r2SCAN-L predicts that GeS2 (germanium disulfide) [Pa-3] has a density of states within about 0.4 eV of the Fermi energy of 0.356 states/eV per atom.
v2-sregTM gives the hafnium titanium rhodium arsenide Hf3TiRh4As4 [Pm] (remark: doubtful: the average over energy may be far from the value at the Fermi level itself, and can even change the other way) a density of states within about 0.4 eV of the Fermi energy of 0.306 states/eV per atom.
DFT-r2SCAN predicts that Sc3CoAg2 [Cmmm] (+1.2% biaxial strain in the (001) plane) has a density of states within about 0.4 eV of the Fermi energy of 0.724 states/eV per atom, an E(ε) − E(0) of 1.867 meV atom⁻¹ and an average in-plane stress (tensile positive) of 1.457 GPa.
DFT-PBEsol predicts that Fe5Al6 [Immm] has a density of states within about 0.4 eV of the Fermi energy of 0.874 states/eV per atom, a spin polarization around the Fermi energy of -40.61 % and a max. atomic spin moment ms of 1.791 μ_B.
SCAN predicts that the hafnium iridium vanadium oxide HfIr2VO8 [C222] has a density of states within about 0.4 eV of the Fermi energy of 0.438 states/eV per atom.
DFT-r2SCAN predicts that the Fe-Pt-Co compound Fe7Pt2Co5 [P4/mmm] has a density of states within about 0.4 eV of the Fermi energy of 0.523 states/eV per atom, a spin polarization around the Fermi energy of -51.40 % and a max. atomic spin moment ms of 3.105 μ_B.
GFN1-xTB (tight binding) gives NbW3S7Se [P3m1] (at 2 GPa) a density of states within about 0.4 eV of the Fermi energy of 0.302 states/eV per atom.
DFT-r2SCAN gives Ca4Ni4Si3Ge [R3] (under biaxial strain of +3% in the (0001) plane) a density of states within about 0.4 eV of the Fermi energy of 0.360 states/eV per atom, an E(ε) − E(0) of 14.08 meV atom⁻¹ and an average in-plane stress (tensile positive) of 3.674 GPa.
DFT-r2SCAN gives the zirconium indium bismuth antimonide Zr12In2BiSb [Fm-3] a density of states within about 0.4 eV of the Fermi energy of 1.127 states/eV per atom.
DFT-HSE06 gives the La-Y-Zn-Ga compound LaY3Zn3Ga [R3m] (R3m atomic arrangement with 25% mixed pairs) a density of states within about 0.4 eV of the Fermi energy of 0.639 states/eV per atom.
DFT-r2SCAN predicts that the zirconium titanium nitride ZrTi7N4 [Amm2] (uniaxially strained by +0.8% along [100]) has a density of states within about 0.4 eV of the Fermi energy of 0.479 states/eV per atom, an E(ε) − E(0) of 0.951 meV atom⁻¹ and a uniaxial stress (tension positive) of 3.053 GPa.
rVV10 predicts that the molybdenum vanadium selenide Mo3VSe8 [Pmm2] has a density of states within about 0.4 eV of the Fermi energy of 0.381 states/eV per atom, a shear modulus (VRH average) of 28.26 GPa, a VRH-averaged elastic modulus E of 71.08 GPa and a Poisson's ratio from the Hill-averaged bulk and shear moduli of 0.258.
vdW-DF-cx gives SrFeN2 [Cmce] (+2.25% biaxial strain in the (100) plane, other dimensions held) a density of states within about 0.4 eV of the Fermi energy of 0.634 states/eV per atom.
HSE06+D3(BJ) predicts that the titanium molybdenum tantalum sulfide TiMo2TaS8 [P-6m2] has a density of states within about 0.4 eV of the Fermi energy of 0.195 states/eV per atom.
DFT-r2SCAN predicts that the molybdenum ruthenium nickel silicide Mo2RuNiSi2 [Ima2] has a density of states within about 0.4 eV of the Fermi energy of 0.857 states/eV per atom and a total energy with respect to the R3m-ordered phase of 5.957 meV atom⁻¹.
DFT (LDA) predicts that ZrMo3Se6Te2 [P3m1] has a density of states within about 0.4 eV of the Fermi energy of 0.582 states/eV per atom.
DFT (LDA) gives the niobium tin rhenium selenide Nb2SnReSe8 [Cm] a density of states within about 0.4 eV of the Fermi energy of 0.397 states/eV per atom.
rev-vdW-DF2 predicts that the copper tin oxide CuSn2O3 [P4mm] has a density of states within about 0.4 eV of the Fermi energy of 0.294 states/eV per atom.
r2SCAN-L gives InSb [Cmcm] a density of states within about 0.4 eV of the Fermi energy of 0.403 states/eV per atom.
HSEsol predicts that the Ag-Au-Cu-Sn compound AgAu7CuSn2 [Cm] has a density of states within about 0.4 eV of the Fermi energy of 0.271 states/eV per atom.
MVS gives Nb2MoWSe8 [Pm] (+2% biaxial strain in the (001) plane) (remark: doubtful: the cells may differ in a second way, such as a distortion that only some of them made, so their differences needn't come from the stated change) a density of states within about 0.4 eV of the Fermi energy of 0.394 states/eV per atom.
DFT-PBEsol predicts that NaLiBa2Nb4O12 [I4/mmm] has a density of states within about 0.4 eV of the Fermi energy of 0.173 states/eV per atom.
r2SCAN+D3(BJ)+SOC gives C8H6N2O2Te4 [P-1] a density of states within about 0.4 eV of the Fermi energy of 0.089 states/eV per atom.
LDA (VWN) predicts that the plutonium germanide PuGe3 [Pm-3m] (remark: not the ground state) has a density of states within about 0.4 eV of the Fermi energy of 1.399 states/eV per atom and a max. atomic spin moment ms of 4.636 μ_B.
PBEsol+SOC predicts that the uranium rhodium germanide URh2Ge2 [I4/mmm] (uniaxially strained by +1.6% along [100]) has a density of states within about 0.4 eV of the Fermi energy of 1.391 states/eV per atom, a max. atomic spin moment ms of 1.598 μ_B and a maximum on-site orbital magnetic moment (absolute value) of 2.676 μ_B.
vdW-DF-cx gives the Fe-Cu-Al compound FeCu2Al4 [R-3m] (R-3m atomic arrangement with 100% mixed pairs) (remark: doubtful: the average over energy may be far from the value at the Fermi level itself, and can even change the other way) a density of states within about 0.4 eV of the Fermi energy of 0.385 states/eV per atom.
MGGAC gives NbW3Se5Te3 [P3m1] a density of states within about 0.4 eV of the Fermi energy of 0.226 states/eV per atom.
DFT-HSE06 predicts that La6Sb3PSe2 [C2/m] (in the unit cell of La6As3PSe2) has a density of states within about 0.4 eV of the Fermi energy of 0.270 states/eV per atom.
DFT-PBEsol gives the Cr-Fe-Pt compound CrFePt2 [Pmm2] (remark: not the ground state; doubtful) a density of states within about 0.4 eV of the Fermi energy of 1.026 states/eV per atom, a spin polarization around the Fermi energy of 1.59 % and a max. atomic spin moment ms of 2.604 μ_B.
DFT-PBEsol gives the sodium cobalt selenide Na2CoSe2 [Ibam] (up-up-down spin configuration) a density of states within about 0.4 eV of the Fermi energy of 0.664 states/eV per atom, a spin polarization around the Fermi energy of -15.08 %, a max. atomic spin moment ms of 2.032 μ_B and an E − E(parallel-spin start) of -17.41 meV per Co atom.
HSEsol gives Ca2ScPt7P3 [I-4m2] a density of states within about 0.4 eV of the Fermi energy of 0.230 states/eV per atom.
rev-vdW-DF2 predicts that the zirconium cobalt silicide ZrCoSi [Pnma] (under biaxial strain of +1.2% in the (010) plane) has a density of states within about 0.4 eV of the Fermi energy of 0.720 states/eV per atom.